Calculations on an O atom (bonded to 1 In, 1 Ga and 1 Zn; 2.83 Å from the defect) at an O vacancy holding one H (charge -1; as H on metal; the missing O was bonded to 1 Ga and 2 Zn; nearest metals Ga at 1.8 Å, Zn at 2.0 Å, Zn at 2.7 Å, Ga at 3.0 Å and Ga at 3.3 Å) in amorphous InGaZnO4 quenched at 3 K/ps with r2SCAN (remark: such values missed their lab check; a learned potential made the glass; metals trap two of the electrons, and in HSE06 such forms are almost never as stable as charge +1; includes a lasting rearrangement of the glass) yield a quadrupole coupling C_Q of ¹⁷O of 4.62 MHz and a field-gradient asymmetry η of 0.35.
Calculations on an O atom (bonded to 2 In and 2 Zn; 3.73 Å from the defect) at interstitial H (charge +1; as a hydroxyl; nearest metals Zn at 2.3 Å, In at 2.4 Å, In at 2.5 Å, Zn at 2.6 Å and In at 3.0 Å) in In-Ga-Zn oxide (amorphous, 5:1:6 metal atomic ratio) with LAK on r2SCAN geometries (remark: such values missed their lab check; a learned potential made the glass) yield a quadrupole coupling C_Q of ¹⁷O of 2.62 MHz.
With HSE06 on r2SCAN geometries, we obtain for an O atom (bonded to 4 In at 2.19 to 2.30 Å) in In-Ga-Zn oxide (amorphous, 10:1:1 metal atomic ratio) (undefected host, quenched structure no. 3) (remark: such values missed their lab check; a learned potential made the glass) a quadrupole coupling C_Q of ¹⁷O of 2.69 MHz.
Calculations on an O atom (bonded to 4 In; 2.85 Å from the defect) at an O vacancy (charge 0; the missing O was bonded to 3 In; nearest metals In at 1.7 Å, In at 1.8 Å, In at 2.2 Å, In at 3.2 Å and Ga at 3.6 Å) in In-Ga-Zn oxide (amorphous, 3:1:1 metal atomic ratio) with r2SCAN (remark: such values missed their lab check; a learned potential made the glass) yield a quadrupole coupling C_Q of ¹⁷O of 1.86 MHz and a field-gradient asymmetry η of 0.52.
Calculations on an O atom (bonded to 2 In and 2 Ga; 3.49 Å from the defect) at interstitial H (charge -1; as a hydroxyl; nearest metals Ga at 2.5 Å, Ga at 2.5 Å, Ga at 2.5 Å, In at 2.5 Å and Ga at 3.1 Å) in amorphous In-Ga-O with In:Ga = 1:1 with LAK on r2SCAN geometries (remark: such values missed their lab check; a learned potential made the glass; metals trap two of the electrons, and in HSE06 such forms are almost never as stable as charge +1; includes a lasting rearrangement of the glass) yield a quadrupole coupling C_Q of ¹⁷O of -2.45 MHz.
Calculations on an O atom (bonded to 4 In; 2.84 Å from the defect) at an O vacancy holding one H (charge +1; as H on metal; the missing O was bonded to 4 In; nearest metals In at 2.0 Å, In at 2.5 Å, In at 2.6 Å, In at 3.0 Å and In at 3.7 Å) in In2O3 in the amorphous phase with LAK on r2SCAN geometries (remark: such values missed their lab check; a learned potential made the glass) yield a quadrupole coupling C_Q of ¹⁷O of 2.28 MHz.
Calculations on an O atom (bonded to 1 In and 2 Ga at 1.83 to 2.14 Å) in amorphous In-Ga-O with In:Ga = 3:1 (undefected host, quenched structure no. 4) with r2SCAN (remark: such values missed their lab check; a learned potential made the glass) yield a quadrupole coupling C_Q of ¹⁷O of 5.13 MHz and a field-gradient asymmetry η of 0.77.
With LAK on r2SCAN geometries, we obtain for an O atom (bonded to 2 Ga and 1 Zn; 2.63 Å from the defect) at interstitial H (charge -1; as a hydroxyl; nearest metals Ga at 2.4 Å, Ga at 2.6 Å, Ga at 2.6 Å, Ga at 2.8 Å and Zn at 2.8 Å) in amorphous Ga-Zn-O with Ga:Zn = 5:1 (remark: such values missed their lab check; a learned potential made the glass; it may ionize in a larger cell; metals trap two of the electrons, and in HSE06 such forms are almost never as stable as charge +1; includes a lasting rearrangement of the glass) a quadrupole coupling C_Q of ¹⁷O of 4.97 MHz.
With r2SCAN with semicore states, we obtain for an O atom (bonded to 1 In, 1 Ga and 1 Zn at 1.80 to 2.11 Å) in amorphous In-Ga-Zn oxide (In:Ga:Zn = 1:3:6) (defect-free, quenched sample 1) (remark: such values missed their lab check; a learned potential made the glass) a quadrupole coupling C_Q of ¹⁷O of 5.73 MHz.
With LAK on r2SCAN geometries, we obtain for an O atom (bonded to 1 In and 3 Zn at 1.94 to 2.17 Å) in amorphous In-Zn oxide (In:Zn = 1:1) (defect-free, quenched sample 4) (remark: such values missed their lab check; a learned potential made the glass) a quadrupole coupling C_Q of ¹⁷O of 3.36 MHz.
With r2SCAN with semicore states, we obtain for an O atom (bonded to 1 In and 2 Ga at 1.83 to 2.26 Å) in In-Ga-Zn oxide (amorphous, 1:3:2 metal atomic ratio) (undefected host, quenched structure no. 7) (remark: such values missed their lab check; a learned potential made the glass) a quadrupole coupling C_Q of ¹⁷O of 5.60 MHz.
Calculations on an O atom (bonded to 3 In and 1 Zn; 3.22 Å from the defect) at interstitial H (charge -1; as a hydroxyl; nearest metals Ga at 2.7 Å, In at 2.7 Å, In at 2.8 Å, In at 2.9 Å and In at 3.1 Å) in In-Ga-Zn oxide (amorphous, 2:2:1 metal atomic ratio) with LAK on r2SCAN geometries (remark: such values missed their lab check; a learned potential made the glass; metals trap two of the electrons, and in HSE06 such forms are almost never as stable as charge +1) yield a quadrupole coupling C_Q of ¹⁷O of -1.59 MHz.